Formula	Functional	Remark	Barrier to cross the sheet from its landing position [eV]
Bi adatom (single atom) on defect-free freestanding graphene	rev-vdW-DF2 on r2SCAN+rVV10 geometries	not checked against measurements	13.14